formula  space group  case  method  result
Sr3GaN3  P63/m  temperature: 900, bands: hse06, carriers: holes, doping: 19  AMSET without the carriers' screening of phonons (r²SCAN's bands fitted to HSE06's, with spin-orbit coupling)  p-type carrier mobility at 900 K computed with AMSET 1 cm²/(V s); hole mobility μ_h at 900 K along the second-highest-mobility axis (AMSET) 0.0 cm²/(V s); fraction of hole scattering due to polar phonons in the pure crystal at 900 K 96 %; hole POP scattering rate at 900 K (undoped crystal) 551.2 per ps; μ_p from AMSET at 900 K and 10¹⁹ holes/cm³ 1 cm²/(V s); p-type conductivity at p = 10¹⁹ cm⁻³ and 900 K (AMSET) 2 S/cm
LT-TiPtGe  -  temperature: 900, carriers: holes, doping: 19  AMSET, without screening, in r²SCAN with spin-orbit coupling  p-type carrier mobility at 900 K computed with AMSET 16 cm²/(V s); p-type Seebeck coefficient S (10¹⁹ cm⁻³, 900 K, AMSET) 547 μV K⁻¹; AMSET-calculated p-type power factor maximized over carrier concentration at 900 K 52.3 μW/(cm K²)
MgCd2Se2S  Cmc21, no. 36  -  AMSET without the carriers' screening of phonons (r²SCAN's bands fitted to HSE06's, with spin-orbit coupling)  p-type carrier mobility at 900 K computed with AMSET 2 cm²/(V s); AMSET-calculated p-type power factor maximized over carrier concentration at 900 K 5.8 μW/(cm K²); p-type Seebeck coefficient S (10¹⁹ cm⁻³, 900 K, AMSET) 516 μV K⁻¹; figure of merit zT at 900 K and optimal hole doping, using an assumed value of κ_l 0.41; hole mobility μ_h at 900 K along the second-highest-mobility axis (AMSET) 2 cm²/(V s); hole POP scattering rate at 900 K (undoped crystal) 429.0 per ps
SnNb2O6  C2/c, no. 15  -  AMSET without the carriers' screening of phonons (r²SCAN's bands fitted to HSE06's, with spin-orbit coupling)  p-type carrier mobility at 900 K computed with AMSET 2 cm²/(V s); AMSET-calculated p-type power factor maximized over carrier concentration at 900 K 1.9 μW/(cm K²); p-type Seebeck coefficient S (10¹⁹ cm⁻³, 900 K, AMSET) 447 μV K⁻¹; figure of merit zT at 900 K and optimal hole doping, using an assumed value of κ_l 0.16; hole mobility μ_h at 900 K along the second-highest-mobility axis (AMSET) 1 cm²/(V s); hole POP scattering rate at 900 K (undoped crystal) 712.7 per ps
chalcopyrite MgSnAs2  I-42d  -  AMSET without the carriers' screening of phonons (r²SCAN's bands fitted to HSE06's, with spin-orbit coupling)  p-type carrier mobility at 900 K computed with AMSET 26 cm²/(V s); AMSET-calculated p-type power factor maximized over carrier concentration at 900 K 29.9 μW/(cm K²); p-type Seebeck coefficient S (10¹⁹ cm⁻³, 900 K, AMSET) 456 μV K⁻¹; figure of merit zT at 900 K and optimal hole doping, using an assumed value of κ_l 1.26; hole mobility μ_h at 900 K along the second-highest-mobility axis (AMSET) 25 cm²/(V s); hole POP scattering rate at 900 K (undoped crystal) 90.1 per ps
AgZn3InS5  P1, no. 1  -  AMSET without the carriers' screening of phonons (r²SCAN's bands fitted to HSE06's, with spin-orbit coupling)  p-type carrier mobility at 900 K computed with AMSET 2 cm²/(V s); AMSET-calculated p-type power factor maximized over carrier concentration at 900 K 5.0 μW/(cm K²); p-type Seebeck coefficient S (10¹⁹ cm⁻³, 900 K, AMSET) 516 μV K⁻¹; figure of merit zT at 900 K and optimal hole doping, using an assumed value of κ_l 0.39; hole mobility μ_h at 900 K along the second-highest-mobility axis (AMSET) 2 cm²/(V s); hole POP scattering rate at 900 K (undoped crystal) 390.4 per ps
La2GeCl2  P-3m1, no. 164  -  AMSET without the carriers' screening of phonons (r²SCAN's bands fitted to HSE06's, with spin-orbit coupling)  p-type carrier mobility at 900 K computed with AMSET 2 cm²/(V s); AMSET-calculated p-type power factor maximized over carrier concentration at 900 K 10.8 μW/(cm K²); p-type Seebeck coefficient S (10¹⁹ cm⁻³, 900 K, AMSET) 250 μV K⁻¹; figure of merit zT at 900 K and optimal hole doping, using an assumed value of κ_l 0.72; hole mobility μ_h at 900 K along the second-highest-mobility axis (AMSET) 2 cm²/(V s); hole POP scattering rate at 900 K (undoped crystal) 560.5 per ps
Ba3(BO3)P  P63/mmc, no. 194  -  AMSET without the carriers' screening of phonons (r²SCAN's bands fitted to HSE06's, with spin-orbit coupling)  p-type carrier mobility at 900 K computed with AMSET 2 cm²/(V s); AMSET-calculated p-type power factor maximized over carrier concentration at 900 K 4.6 μW/(cm K²); p-type Seebeck coefficient S (10¹⁹ cm⁻³, 900 K, AMSET) 507 μV K⁻¹; figure of merit zT at 900 K and optimal hole doping, using an assumed value of κ_l 0.38; hole mobility μ_h at 900 K along the second-highest-mobility axis (AMSET) 0.0 cm²/(V s); hole POP scattering rate at 900 K (undoped crystal) 884.4 per ps
Mg3SeS2  Cc, no. 9  -  AMSET without the carriers' screening of phonons (r²SCAN's bands fitted to HSE06's, with spin-orbit coupling)  p-type carrier mobility at 900 K computed with AMSET 1 cm²/(V s); AMSET-calculated p-type power factor maximized over carrier concentration at 900 K 3.3 μW/(cm K²); p-type Seebeck coefficient S (10¹⁹ cm⁻³, 900 K, AMSET) 585 μV K⁻¹; figure of merit zT at 900 K and optimal hole doping, using an assumed value of κ_l 0.27; hole mobility μ_h at 900 K along the second-highest-mobility axis (AMSET) 1 cm²/(V s); hole POP scattering rate at 900 K (undoped crystal) 658.9 per ps
Cd2GeSiP4  I-4  temperature: 900, bands: hse06, carriers: holes, doping: 19  AMSET without the carriers' screening of phonons (r²SCAN's bands fitted to HSE06's, with spin-orbit coupling)  p-type carrier mobility at 900 K computed with AMSET 25 cm²/(V s); hole mobility μ_h at 900 K along the second-highest-mobility axis (AMSET) 23 cm²/(V s); fraction of hole scattering due to polar phonons in the pure crystal at 900 K 91 %; hole POP scattering rate at 900 K (undoped crystal) 90.5 per ps; μ_p from AMSET at 900 K and 10¹⁹ holes/cm³ 20 cm²/(V s); p-type conductivity at p = 10¹⁹ cm⁻³ and 900 K (AMSET) 31 S/cm
Si2BP  I-42d, no. 122  -  AMSET without the carriers' screening of phonons (r²SCAN's bands fitted to HSE06's, with spin-orbit coupling)  p-type carrier mobility at 900 K computed with AMSET 115 cm²/(V s); AMSET-calculated p-type power factor maximized over carrier concentration at 900 K 94.1 μW/(cm K²); p-type Seebeck coefficient S (10¹⁹ cm⁻³, 900 K, AMSET) 468 μV K⁻¹; figure of merit zT at 900 K and optimal hole doping, using an assumed value of κ_l 2.42; hole mobility μ_h at 900 K along the second-highest-mobility axis (AMSET) 120 cm²/(V s); hole POP scattering rate at 900 K (undoped crystal) 27.3 per ps
MgHg2Se2S  Cmc21, no. 36  -  AMSET without the carriers' screening of phonons (r²SCAN's bands fitted to HSE06's, with spin-orbit coupling)  p-type carrier mobility at 900 K computed with AMSET 3 cm²/(V s); AMSET-calculated p-type power factor maximized over carrier concentration at 900 K 6.6 μW/(cm K²); p-type Seebeck coefficient S (10¹⁹ cm⁻³, 900 K, AMSET) 500 μV K⁻¹; figure of merit zT at 900 K and optimal hole doping, using an assumed value of κ_l 0.43; hole mobility μ_h at 900 K along the second-highest-mobility axis (AMSET) 3 cm²/(V s); hole POP scattering rate at 900 K (undoped crystal) 475.9 per ps
NbI2Cl2  Immm, no. 71  temperature: 900, bands: hse06, carriers: holes, doping: 19  AMSET without the carriers' screening of phonons (r²SCAN's bands fitted to HSE06's, without spin-orbit coupling)  p-type carrier mobility at 900 K computed with AMSET 0.0 cm²/(V s); hole mobility μ_h at 900 K along the second-highest-mobility axis (AMSET) 0.0 cm²/(V s); fraction of hole scattering due to polar phonons in the pure crystal at 900 K 94 %; hole POP scattering rate at 900 K (undoped crystal) 784.8 per ps; μ_p from AMSET at 900 K and 10¹⁹ holes/cm³ 0.0 cm²/(V s); p-type conductivity at p = 10¹⁹ cm⁻³ and 900 K (AMSET) 0.00 S/cm
sphalerite ZnTe  -  -  AMSET without the carriers' screening of phonons (r²SCAN's bands fitted to HSE06's, with spin-orbit coupling)  p-type carrier mobility at 900 K computed with AMSET 27 cm²/(V s); AMSET-calculated p-type power factor maximized over carrier concentration at 900 K 20.4 μW/(cm K²); p-type Seebeck coefficient S (10¹⁹ cm⁻³, 900 K, AMSET) 414 μV K⁻¹; figure of merit zT at 900 K and optimal hole doping, using an assumed value of κ_l 0.97; hole mobility μ_h at 900 K along the second-highest-mobility axis (AMSET) 27 cm²/(V s); hole POP scattering rate at 900 K (undoped crystal) 118.6 per ps
hexagonal antiperovskite Ba3SbN  P63/mmc  -  AMSET without the carriers' screening of phonons (r²SCAN's bands fitted to HSE06's, with spin-orbit coupling)  p-type carrier mobility at 900 K computed with AMSET 10 cm²/(V s); AMSET-calculated p-type power factor maximized over carrier concentration at 900 K 4.3 μW/(cm K²); p-type Seebeck coefficient S (10¹⁹ cm⁻³, 900 K, AMSET) 348 μV K⁻¹; figure of merit zT at 900 K and optimal hole doping, using an assumed value of κ_l 0.31; hole mobility μ_h at 900 K along the second-highest-mobility axis (AMSET) 10 cm²/(V s); hole POP scattering rate at 900 K (undoped crystal) 328.3 per ps
ordered CuIn0.5Al0.5Se0.5S1.5  P1, no. 1  -  AMSET without the carriers' screening of phonons (r²SCAN's bands fitted to HSE06's, with spin-orbit coupling)  p-type carrier mobility at 900 K computed with AMSET 6 cm²/(V s); AMSET-calculated p-type power factor maximized over carrier concentration at 900 K 20.3 μW/(cm K²); p-type Seebeck coefficient S (10¹⁹ cm⁻³, 900 K, AMSET) 570 μV K⁻¹; figure of merit zT at 900 K and optimal hole doping, using an assumed value of κ_l 1.09; hole mobility μ_h at 900 K along the second-highest-mobility axis (AMSET) 5 cm²/(V s); hole POP scattering rate at 900 K (undoped crystal) 221.3 per ps
PbLa2S4  I-42d, no. 122  -  AMSET without the carriers' screening of phonons (r²SCAN's bands fitted to HSE06's, with spin-orbit coupling)  p-type carrier mobility at 900 K computed with AMSET 2 cm²/(V s); AMSET-calculated p-type power factor maximized over carrier concentration at 900 K 7.5 μW/(cm K²); p-type Seebeck coefficient S (10¹⁹ cm⁻³, 900 K, AMSET) 572 μV K⁻¹; figure of merit zT at 900 K and optimal hole doping, using an assumed value of κ_l 0.58; hole mobility μ_h at 900 K along the second-highest-mobility axis (AMSET) 2 cm²/(V s); hole POP scattering rate at 900 K (undoped crystal) 659.2 per ps
Na3TeF  Pm-3m  temperature: 900, carriers: holes, doping: 19  AMSET, without screening, in r²SCAN with spin-orbit coupling  p-type carrier mobility at 900 K computed with AMSET 1 cm²/(V s); p-type Seebeck coefficient S (10¹⁹ cm⁻³, 900 K, AMSET) 654 μV K⁻¹; AMSET-calculated p-type power factor maximized over carrier concentration at 900 K 10.8 μW/(cm K²)
cotunnite-type SrH2  -  -  AMSET without the carriers' screening of phonons (r²SCAN's bands fitted to HSE06's, with spin-orbit coupling)  p-type carrier mobility at 900 K computed with AMSET 2 cm²/(V s); AMSET-calculated p-type power factor maximized over carrier concentration at 900 K 4.0 μW/(cm K²); p-type Seebeck coefficient S (10¹⁹ cm⁻³, 900 K, AMSET) 514 μV K⁻¹; figure of merit zT at 900 K and optimal hole doping, using an assumed value of κ_l 0.30; hole mobility μ_h at 900 K along the second-highest-mobility axis (AMSET) 1 cm²/(V s); hole POP scattering rate at 900 K (undoped crystal) 404.7 per ps
Zn3SeS2  Cc, no. 9  -  AMSET without the carriers' screening of phonons (r²SCAN's bands fitted to HSE06's, with spin-orbit coupling)  p-type carrier mobility at 900 K computed with AMSET 6 cm²/(V s); AMSET-calculated p-type power factor maximized over carrier concentration at 900 K 15.7 μW/(cm K²); p-type Seebeck coefficient S (10¹⁹ cm⁻³, 900 K, AMSET) 510 μV K⁻¹; figure of merit zT at 900 K and optimal hole doping, using an assumed value of κ_l 0.80; hole mobility μ_h at 900 K along the second-highest-mobility axis (AMSET) 6 cm²/(V s); hole POP scattering rate at 900 K (undoped crystal) 277.0 per ps
Sb2Se3  Pnma  -  AMSET without the carriers' screening of phonons (r²SCAN's bands fitted to HSE06's, with spin-orbit coupling)  p-type carrier mobility at 900 K computed with AMSET 3 cm²/(V s); AMSET-calculated p-type power factor maximized over carrier concentration at 900 K 7.5 μW/(cm K²); p-type Seebeck coefficient S (10¹⁹ cm⁻³, 900 K, AMSET) 491 μV K⁻¹; figure of merit zT at 900 K and optimal hole doping, using an assumed value of κ_l 0.46; hole mobility μ_h at 900 K along the second-highest-mobility axis (AMSET) 5 cm²/(V s); hole POP scattering rate at 900 K (undoped crystal) 405.3 per ps
Al2SnTe  I-42d  -  AMSET without the carriers' screening of phonons (r²SCAN's bands fitted to HSE06's, with spin-orbit coupling)  p-type carrier mobility at 900 K computed with AMSET 38 cm²/(V s); AMSET-calculated p-type power factor maximized over carrier concentration at 900 K 37.8 μW/(cm K²); p-type Seebeck coefficient S (10¹⁹ cm⁻³, 900 K, AMSET) 463 μV K⁻¹; figure of merit zT at 900 K and optimal hole doping, using an assumed value of κ_l 1.63; hole mobility μ_h at 900 K along the second-highest-mobility axis (AMSET) 37 cm²/(V s); hole POP scattering rate at 900 K (undoped crystal) 58.1 per ps
MgZn2Te3  Cc, no. 9  -  AMSET without the carriers' screening of phonons (r²SCAN's bands fitted to HSE06's, with spin-orbit coupling)  p-type carrier mobility at 900 K computed with AMSET 15 cm²/(V s); AMSET-calculated p-type power factor maximized over carrier concentration at 900 K 13.8 μW/(cm K²); p-type Seebeck coefficient S (10¹⁹ cm⁻³, 900 K, AMSET) 436 μV K⁻¹; figure of merit zT at 900 K and optimal hole doping, using an assumed value of κ_l 0.81; hole mobility μ_h at 900 K along the second-highest-mobility axis (AMSET) 15 cm²/(V s); hole POP scattering rate at 900 K (undoped crystal) 162.6 per ps
Hg2WO4  C2/c, no. 15  -  AMSET without the carriers' screening of phonons (r²SCAN's bands fitted to HSE06's, with spin-orbit coupling)  p-type carrier mobility at 900 K computed with AMSET 2 cm²/(V s); AMSET-calculated p-type power factor maximized over carrier concentration at 900 K 3.2 μW/(cm K²); p-type Seebeck coefficient S (10¹⁹ cm⁻³, 900 K, AMSET) 489 μV K⁻¹; figure of merit zT at 900 K and optimal hole doping, using an assumed value of κ_l 0.26; hole mobility μ_h at 900 K along the second-highest-mobility axis (AMSET) 1 cm²/(V s); hole POP scattering rate at 900 K (undoped crystal) 766.8 per ps